First-principles data

Compound & Space group & Case & Theory & Remark & Result \\
\hline
indium interstitial near the heterointerface of an amorphous Al$_{2}$O$_{3}$ film on amorphous InGaZn$_{4}$O$_{7}$ & - & 4.5 Å into the amorphous Al2O3 from interface 2, bonded to 6 O at charge +3, bonded to 1 Al + 1 O at charge +1 & hybrid DFT (HSE06) & one site in one model & net spin moment (charge state +2) 1 μB; length of the In atom's shortest bond, to O (charge state +2) 2.156 Å; intrinsic atomic orbital (IAO) charge of the In atom (charge state +2) 0.99 e; largest Hirshfeld spin of one atom, on In (charge state +2) 0.44 μB \\
bare, unpassivated (-111) surface of the monoclinic polymorph of ZrO$_{2}$ & - & Cl atom (bonded to Mo; Cl-Mo 2.29 Å) of intact adsorbed MoOCl4, adsorption density 0.75 nm⁻² & r2SCAN ΔSCF on r2SCAN+rVV10 geometries & not checked against measurements; partly dissociated, with a bond stretched by over 18%; less sure, as electrons probably drifted into a level that the hole pulls down & core-level Cl 2p3/2 binding-energy shift (relative to Cl bonded to Mo in gaseous MoOCl4) -2.21 eV; final-state (screening) part of the Cl 2p3/2 shift (relative to Cl bonded to Mo in gaseous MoOCl4) -1.17 eV \\
zinc blende GaN with Zn on 4.17% of the cation sites and Sn on 4.17% of the cation sites & - & stress-free, one quasi-random Ga44Zn2Sn2N48 cell & DFT-LDA & not checked against measurements & energy relative to the wurtzite phase 17.6 meV per formula unit \\
β-Si$_{3}$N$_{4}$(0001) functionalized with 6.0 NH$_{2}$ and 6.0 NH per square nanometer & - & reaction N-WF3(NH2)2* + NH3 → N-WF2(NH2)3* + HF (co-reactant's ligand exchange; following N-H* + WF6 → N-WF5* + HF and then N-WF5* + NH3 → N-WF4(NH2)* + HF and then N-WF4(NH2)* + NH3 → N-WF3(NH2)2* + HF; the grafted W is bonded to one N of the surface; one surface proton has also moved), cell area 1.50 nm² & HSE06-D3(BJ)//r2SCAN+rVV10 & not checked against measurements; includes a rearrangement of the surface; other bonds change too & adsorption energy before reaction (negative if bound) -0.42 eV \\
Fe monomer at an A step (square microfacet) on Ru(0001) & - & - & transition-state theory on RPBE with PBEsol's prefactor & the same calculation in r2SCAN+rVV10 missed its lab check on barriers; the prefactor is assumed, and may be tenfold off & rate per path of descending the step by exchange (25 °C) 150 s⁻¹; rate per path of descending the step by exchange (100 °C) 17000 s⁻¹; rate per path of descending the step by exchange (250 °C) 4e+06 s⁻¹; rate per path of descending the step by exchange (400 °C) 8.1e+07 s⁻¹ \\
reaction of gaseous PtH(CH$_{3}$)(cod) with AlH$_{3}$ to give PtH$_{2}$(cod) and AlH$_{2}$(CH$_{3}$) & - & cod: 1,5-cyclooctadiene & PBE0-D3(BJ)//ωB97X-D3(BJ) & not checked against measurements & reaction enthalpy at 298 K -45.1 kJ/mol \\
fluorinated α-Al2O3(0001), with 10.2 F per nm² & - & reaction AlCl* + 2 F* → Al vacancy + AlF2Cl(g) at a top Al atom (originally bonded to 3 F and 3 O), in a rebuilt form of the surface, 1.37 nm² cell & RPBE//r2SCAN+rVV10 & not checked against measurements; the surface has many rebuilt forms, and lower ones may exist & desorption energy of the etch product 2.89 eV \\
AsH$_{3}$ on a fluorinated monoclinic HfO$_{2}$(001) slab with 7.6 F in bridging sites per nm² & - & molecular adsorbate, areal density 0.95 nm⁻² & ωB97M-V//r2SCAN+rVV10 & not checked against measurements; one of several forms of this termination; the surface is metastable, as it has a lower form & adsorption energy (negative if bound) -0.76 eV \\
Al(C$_{2}$H$_{5}$) on the Al/Cu-terminated η2-CuAl(001) surface, with a the longest and b the shortest cell axis & - & - & rev-vdW-DF2 & - & shortest bond from adsorbate Al to surface Al 2.65 Å; shortest bond from adsorbate Al to surface Cu 2.74 Å; Al-C bond length within the adsorbate 2.00 Å; C-H bond length within the adsorbate 1.10 Å; C-C bond length within the adsorbate 1.53 Å \\
anatase titanium dioxide & - & vanadium dopant on a titanium site, charge 0, spin 1/2, about Cs symmetry, nucleus: V with 6 O at 1.77 to 2.08 Å, part of the defect and with the most spin & DD-PBE0 on HSE06 geometries & - & net spin on the atom (in its Voronoi cell) 0.956 electrons \\
amorphous InGaZnO$_{4}$ & - & In atom (neighbours O at 2.11, 2.15, 2.18, 2.26, 2.27 and 2.51 Å; nearest metal In at 3.16 Å; 5.72 Å from the defect) at an O vacancy holding one H (charge 0; as H on metal; the missing O was bonded to 1 Ga and 2 Zn; nearest metals Zn at 1.8 Å, Ga at 1.9 Å, Zn at 2.0 Å, Zn at 2.7 Å and Zn at 3.3 Å) & LAK on r2SCAN geometries & a learned potential made the glass; it may ionize in a larger cell; this form is never the stable one in HSE06 & net s spin on the atom (in its PAW sphere) 0.001 electrons; net p spin on the atom (in its PAW sphere) 0.000 electrons; net d spin on the atom (in its PAW sphere) 0.000 electrons \\
wurtzite ZnO with Se on 2.08% of the anion sites & - & stress-free, Zn48O47Se cell, lowest unconstrained path found for polarization reversal in 48 formula units & DFT (r2SCAN) & not checked against measurements & switching barrier 57.7 meV per formula unit \\
hydroxylated (111) surface of bixbyite-type Y$_{2}$O$_{3}$ with a bridging OH coverage of 3.1 nm⁻² & - & surface Y atom (bonded to 5 O, and to Cl of the adsorbate; 1.5 Å below the adsorbate-free surface's top heavy atom; one of 3 alike) beside reacted SiMe3Cl (split into C3H9Si (on O) and Cl (on Y)), adsorption density 0.52 nm⁻² & PBEsol ΔSCF on r2SCAN+rVV10 geometries & its lab check passed, but had no case like this; other products may be lower; less sure for a transition metal in a compound & core-level Y 3d5/2 binding-energy shift (relative to the substrate's own line) 0.44 eV \\
amorphous In-Ga oxide (In:Ga = 1:2) & - & O atom (bonded to 3 Ga; 2.09 Å from the defect) at interstitial H (charge -1; as a hydroxyl; nearest metals Ga at 2.4 Å, In at 2.8 Å, Ga at 2.9 Å, Ga at 3.1 Å and Ga at 3.4 Å) & LAK on r2SCAN geometries & such values missed their lab check; a learned potential made the glass; metals trap two of the electrons, and in HSE06 such forms are almost never as stable as charge +1 & quadrupole coupling C_Q of ¹⁷O 4.06 MHz \\
isolated slab with 6 metal-atom layers built from bulk ferroelectric Pca21 Hf$_{0.5}$Zr$_{0.5}$O$_{2}$ in the (001) orientation & - & polarization along c, alternating Hf and Zr planes, 1×2 surface cell, 2 × (OH⁻ on +P, H⁺ on −P), 1 Mg on Hf sites and 1 O vacancy per 53 Å² cell, dopants mid-film & LDA on r2SCAN+rVV10 geometries & not checked against measurements; the doped film is only metastable; includes a rearrangement of a face & solution energy (taking up rock-salt MgO and giving off monoclinic HfO2) 1.075 eV per Mg \\
amorphous Ga-Zn-O with Ga:Zn = 5:1 & - & Ga atom (bonded to 4 O at 1.82 to 1.86 Å), undefected host, quenched structure no. 4 & r2SCAN with semicore states & such values missed their lab check; a learned potential made the glass & quadrupole coupling C_Q of ⁷¹Ga -14.8 MHz \\
amorphous mixed oxide of indium, gallium and zinc in the atomic proportions 4:1:1 & - & O atom (bonded to 3 In; 3.39 Å from the defect) at interstitial H (charge -1; as a hydroxyl; nearest metals In at 2.6 Å, In at 2.6 Å, In at 2.7 Å, Ga at 3.1 Å and In at 3.1 Å) & HSE06 on r2SCAN geometries & such values missed their lab check; a learned potential made the glass; metals trap two of the electrons, and in HSE06 such forms are almost never as stable as charge +1; includes a lasting rearrangement of the glass & quadrupole coupling C_Q of ¹⁷O 5.20 MHz \\
amorphous In-Zn oxide (In:Zn = 2:1) & - & H atom (neighbours Zn at 1.93 Å (which has 3 O), In at 1.97 Å (5 O), In at 2.04 Å (5 O); nearest O at 2.60 and 2.76 Å) at an O vacancy holding one H (charge +1; as H on metal; the missing O was bonded to 3 In and 1 Zn; nearest metals Zn at 2.0 Å, In at 2.1 Å, In at 2.2 Å, In at 2.8 Å and In at 3.5 Å) & HSE06 on r2SCAN geometries & such values missed their lab check, which had only other elements; a learned potential made the glass & quadrupole coupling C_Q of ²H -0.036 MHz; field-gradient asymmetry η 0.83 \\
nickel substituted on a Si site at the CSL interface between C54-type TiSi$_{2}$(001) and Si-terminated 3C-SiC(111) & - & energetically preferred site, 0.59 nm² of interface per solute atom, supercell of 3:7 surface unit cells, rotated 10.7°, strain on SiC 1.6% and 1%, cell setting with a shortest and c longest & DFT (r2SCAN) & an idealized interface, with no sites tried inside the SiC & shortest Ni-Si distance from the solute 2.30 Å; shortest Ni-Ti distance from the solute 2.56 Å; Bader charge of the Ni solute -0.53 e; Hirshfeld magnetic moment of the Ni solute 0.00 μB; Voronoi volume of the Ni solute 14.0 Å³ \\
reaction Ni(iPr-dad)2(g) + Al(C2H5)3(g) → NiAl(s) + 2 iPr-dad(g) + 3/2 C2H4(g) + 3/2 C2H6(g) & - & iPr-dad: 1,4-diisopropyl-1,4-diazabutadiene & ωB97M-V with measured sublimation enthalpies and rev-vdW-DF2's formation energy of the solid & this method missed its lab check & reaction enthalpy at 298 K -0.87 eV \\
clean (11-20)-oriented AlN surface & - & neutral Ca atom on Al's site, cell area 1.07 nm² & RPBE//r2SCAN+rVV10 & r2SCAN+rVV10 missed its lab check; includes a rearrangement of the surface & segregation energy from the fifth atomic layer to the top atomic layer (negative if favourable) -3.08 eV; segregation energy from the fifth atomic layer to the second atomic layer (negative if favourable) -0.78 eV; segregation energy from the fifth atomic layer to the third atomic layer (negative if favourable) -0.28 eV; segregation energy from the fifth atomic layer to the fourth atomic layer (negative if favourable) -0.11 eV \\
gas-phase SiH$_{2}$Cl$_{2}$ activation by Rh(CH$_{2}$CHCH$_{2}$)(CO) through oxidative addition to yield Rh(CH$_{2}$CHCH$_{2}$)(SiH$_{2}$Cl)Cl(CO) & - & - & ωB97M-V//ωB97X-D3(BJ) & this method missed its lab check on activation energies; part of the path wasn't followed, so the barrier may be higher; a lower saddle may exist & activation enthalpy at 298 K (from separated reactants, singlet path) -57.2 kJ/mol \\
zinc- and silicon-codoped wurtzite GaN, with 16.7% and 16.7% of cation sites occupied, respectively & - & uniform switching path through layered-hexagonal, (0001) film, ε$_{biax}$ = +2%, one quasirandom Ga$_{32}$Zn$_{8}$Si$_{8}$N$_{48}$ cell & DFT (r2SCAN) & the same calculation in r2SCAN+rVV10 missed its lab check; real films switch at far lower fields & intrinsic coercive field from the path's steepest slope (forward) 39.8 MV/cm; intrinsic coercive field from the path's steepest slope (backward) 40.2 MV/cm \\
ordered Sc$_{0.125}$Al$_{0.875}$N & No. 8 & Ta$_{i}$ center, atomically ordered alloy & DD-RSH-CAM & a lower state may be missing; spin-orbit coupling matters here, and is left out; less sure for a partly filled d or f shell; this method missed its lab check & transition level below conduction band (+2/+1) 2.17 eV \\
a-HfSiO$_{4}$ & - & reaction Si-O + HBr → Si-Br + H-O of one molecule with one Si-O bond, at one 1.61 Å bond chosen for a low-energy saddle point, where the Si under attack has 4 O neighbours and the leaving O has 1 Si and 1 Hf, its other bond lying at 109° to this one & r2SCAN on r2SCAN+rVV10 geometries & barely checked against measurements; a learned potential made the glass; other bonds change too; probably about 0.2 eV too low, to judge by coupled cluster on molecules; the search is unsure in glasses with a metal; the molecule is no longer intact at the start; the attacked bond doesn't fully break; a higher saddle may lie on the way & activation barrier (from the molecule's lowest state beside the bond) 0.55 eV \\
bare Ge(100), with buckled dimers (p(2×2)) & - & etch step (*Ge)2(*GeF)GeF → the surface without it + GeF2(g) (GeF2 leaving, with its neighbour's F; once the site has reacted with 1 F2), 1.28 nm² cell & RPBE//r2SCAN+rVV10 & r2SCAN+rVV10 missed its lab check on barriers; a lower path may exist; a structure isn't fully relaxed; for the first to leave a perfect terrace; it's only for a move to another site; its electronic state is in doubt; the saddle may be that of another motion & activation barrier 1.72 eV; reverse barrier (from the adsorbed products) 0.19 eV \\
β-gallium oxide & - & (Mg$_{Ga}$–Sn$_{Ga}$) defect complex, charge +1, spin 1/2, on the Ga site with 6 O at a mean 2.00 Å and the Ga site with 6 O at a mean 2.00 Å, about C1 symmetry, nucleus: Ga with 4 O at 1.81 to 1.92 Å, 1.92 Å from the atom with the most spin & r2SCAN on HSE06 geometries & the isotropic part lacks core polarization; in a test radical the isotropic part was over 25% off the all-electron value & isotropic ⁶⁹Ga hyperfine coupling a -74.9 MHz; axial ⁶⁹Ga hyperfine coupling b (A∥ = a + 2b) 1.83 MHz \\
amorphous In-Zn-O with In:Zn = 1:2 & - & O atom (bonded to 1 In and 3 Zn; 3.56 Å from the defect) at an O vacancy (charge 0; the missing O was bonded to 2 In and 2 Zn; nearest metals In at 1.7 Å, Zn at 2.1 Å, Zn at 2.4 Å, In at 2.6 Å and Zn at 3.2 Å) & DFT (r2SCAN) & such values missed their lab check; a learned potential made the glass; it may ionize in a larger cell & quadrupole coupling C_Q of ¹⁷O -2.22 MHz; field-gradient asymmetry η 0.43 \\
bare TiN(100) surface & - & one impact of a neutral 15 eV Ar atom, incident along the normal, aimed at a point 0.1 Å from the highest Ti atom, on a line that passes 0.10 Å from Ti 0.2 Å below the top and 0.10 Å from N 2.2 Å below the top, slab at 0 K & r2SCAN molecular dynamics & one trajectory, not a mean & kinetic energy of the atoms that stay (at the run's end, after 214 fs) 4.88 eV; gain in potential energy (at the run's end, after 214 fs) 4.82 eV; energy carried off by the damping that stands for the surrounding solid (at the run's end, after 214 fs) 2.81 eV \\
polar Pca2₁ phase of HfO$_{2}$ with 6.25 cat.% Nd and compensating vacancies on 1.56% of O sites & - & coherent with the (111) plane of the polar phase at +2% biaxial strain, in its own most stable orientation, one SQS supercell (Hf$_{30}$Nd$_{2}$O$_{63}$) & r2SCAN+rVV10 & - & volume per cation site 34.44 Å³; mean in-plane stress (positive if tensile) 6.4 GPa \\
alpha-quartz silica & No. 154 & (Ge$_{Si}$–Cu$_{i}$) defect complex, charge +2, spin 1/2, about C1 symmetry, nucleus: O with 1 Si at 1.68 Å, 1 Ge at 1.78 Å and 1 Cu at 2.16 Å, 2.16 Å from the atom with the most spin & r2SCAN on HSE06 geometries & - & net spin on the atom (in its Voronoi cell) 0.051 electrons \\
reaction Co(iPr-dad)2* → Co(iPr-dad)* + iPr-dad* on Co/Si-terminated CoSi2(110) & - & iPr-dad: 1,4-diisopropyl-1,4-diazabutadiene & RPBE//rev-vdW-DF2 & this method puts whole depositions too far uphill & reaction energy (each species adsorbed separately) -2.67 eV \\